{"formula": "IrSn₃Pb", "sg": "Aem2", "xc": "LDA", "mean density of states in a window of roughly ±0.4 eV centred on EF [states/eV per atom]": 0.408}
{"formula": "Ti₃GaO", "sg": "Cmcm", "case": "point defect Mo_Ti (site 2 of 2), 1 in 18", "xc": "PBEsol", "mean density of states in a window of roughly ±0.4 eV centred on EF [states/eV per atom]": 0.659}
{"formula": "In₂BNP₂", "sg": "P3m1", "case": "point defect Si_B, 1 in 4", "xc": "r2SCAN", "mean density of states in a window of roughly ±0.4 eV centred on EF [states/eV per atom]": 0.146}
{"formula": "MgYPd₂(110) surface", "sg": "P4/mmm", "case": "4.8 Å film", "xc": "TASK", "work function [eV]": 2.93}
{"formula": "RbLi₂F₃", "sg": "I4/mmm", "xc": "PET-MAD-S 1.6 (machine-learned potential)", "K0 [GPa]": 51}
{"formula": "gahnite (ZnAl₂O₄)", "case": "point defect Se_Zn, 25% Se", "xc": "HSE06", "lattice constant a [Å]": 8.180, "average bond length at the dopant site (4 nearest neighbors) [Å]": 2.144, "relative change in mean atomic volume [%]": 3.737}
{"formula": "Sc₂AuAg₃", "sg": "P4mm", "case": "point defect Zr_Sc (next to 9 Ag and 1 Au), 1 in 8", "xc": "r2SCAN", "lattice constant a [Å]": 3.544, "c lattice constant [Å]": 8.852, "average bond length at the dopant site (10 nearest neighbors) [Å]": 2.921, "relative change in mean atomic volume [%]": 0.248}
{"formula": "CaCu₂O₃", "sg": "Pmmn", "case": "point defect Ge_O (3-fold site), 1 in 24", "xc": "HSE06", "remark": "doubtful: the cell isn't fully relaxed", "mean density of states in a window of roughly ±0.4 eV centred on EF [states/eV per atom]": 0.047}
{"formula": "CV2", "sg": "P-3m1", "case": "Re substituting for V, 1 in 18", "xc": "r2SCAN", "mean density of states in a window of roughly ±0.4 eV centred on EF [states/eV per atom]": 0.512}
{"formula": "Ta2Nb4CN5", "sg": "C2/m", "case": "neutral C-on-N antisite (next to 5 Nb and 1 Ta), 36-atom cell, from the pure elements", "xc": "PET-MAD-S 1.6 (machine-learned potential)", "defect formation energy [eV]": 1.27}
{"formula": "TiO₂-II(110) surface", "case": "10.5 Å film", "xc": "r2SCAN+rVV10", "γ_surf [J m⁻²]": 1.36, "observed": "TiO2 (rutile, P42/mnm): mean surface energy 2.2 J/m² (calorimetry)"}
{"formula": "MgLaZnIn₂", "sg": "I4̄m2", "case": "point defect V_Mg×, 25-atom cell", "xc": "LDA", "mean density of states in a window of roughly ±0.4 eV centred on EF [states/eV per atom]": 0.443}
{"formula": "HfZrTiVTe8", "sg": "Cm", "xc": "r2SCAN+D3(BJ)", "mean density of states in a window of roughly ±0.4 eV centred on EF [states/eV per atom]": 0.382, "degree of spin polarisation around EF [%]": 38.77, "maximum spin magnetic moment on a single atom [μ_B]": 1.782, "mixing enthalpy with respect to C2/m Zr₂TiVTe₈ and C2/m Hf₂TiVTe₈ [meV per atom]": 0.287}
{"formula": "In₂Ga₂SSe₃", "sg": "Pm", "xc": "GW (G0W0 from r2SCAN)", "computed widest gap in the density of states around EF [eV]": 1.734, "computed energy gap between occupied and unoccupied states [eV]": 1.734}
{"formula": "Al₂Ge₂O₇", "sg": "P2₁/c", "xc": "MACE-MPA-0 (machine-learned potential)", "remark": "without LO-TO splitting", "highest phonon wavenumber at q = 0 (without LO–TO splitting) [cm⁻¹]": 1001}
{"formula": "Hf₃ZrO₈", "sg": "Pm", "case": "point defect P_O (site 2 of 8), 1 in 16", "xc": "BEEF-vdW", "net spin magnetic moment per cell [μ_B]": 0.998, "maximum spin magnetic moment on a single atom [μ_B]": 0.274}
{"formula": "WRuCu₂Al₆", "sg": "C2", "case": "point defect Ni_Cu (14-fold site), 1 in 6", "xc": "HSE06", "mean density of states in a window of roughly ±0.4 eV centred on EF [states/eV per atom]": 0.349}
{"formula": "WRu₃Ge₄", "sg": "R3", "case": "point defect Ge_W×, 32-atom cell", "xc": "r2SCAN", "mean density of states in a window of roughly ±0.4 eV centred on EF [states/eV per atom]": 0.508}
{"formula": "Ti₅AlPb₂(101) surface", "sg": "I4/mcm", "case": "11.6 Å film", "xc": "PBEsol", "work function [eV]": 3.90}
{"formula": "ScHf3Te8", "sg": "C2/m", "case": "neutral Sc-on-Hf antisite (site 1 of 2), 24-atom cell, from the pure elements", "xc": "rVV10", "remark": "doubtful: a label or description may not fit the structure that was computed", "defect formation energy [eV]": -0.42}
{"formula": "V₃Cr₂Ru(110) surface", "sg": "P4/mmm", "case": "8.2 Å film", "xc": "PET-OMat-S (machine-learned potential)", "γ_surf [J m⁻²]": 2.95}
{"formula": "KCuSe", "sg": "P6₃/mmc", "case": "point defect As_Se, 1 in 8", "xc": "r2SCAN", "remark": "doubtful: the moment doesn't fit the electron count, so bands are partly filled on this k-mesh", "net spin magnetic moment per cell [μ_B]": 0.529, "maximum spin magnetic moment on a single atom [μ_B]": 0.044}
{"formula": "triclinic CuWO4", "sg": "P-1", "case": "Nb substituting for W, 1 in 4", "xc": "PBE0-1/3", "remark": "not the ground state", "computed energy gap between occupied and unoccupied states [eV]": 2.788, "net spin magnetic moment per cell [μ_B]": 3, "maximum spin magnetic moment on a single atom [μ_B]": 0.817}
{"formula": "ThPt2Si2", "sg": "Fmmm", "xc": "r2SCAN+SOC", "K0 [GPa]": 170}